Computed values

Compound & Case & Functional & Remark & C_Q(⁷¹Ga) [MHz] & Quadrupolar asymmetry \\
\hline
amorphous oxide of In and Ga in the atomic ratio 1:2 & Ga atom (bonded to 4 O; 3.37 Å from the defect) at an O vacancy (charge +2; the missing O was bonded to 2 In and 1 Ga; nearest metals Ga at 2.1 Å, In at 2.4 Å, In at 2.7 Å, Ga at 3.0 Å and Ga at 3.4 Å) & r2SCAN & such values missed their lab check; a learned potential made the glass; the sign means little, as η is near 1 & -11.7 & 0.95 \\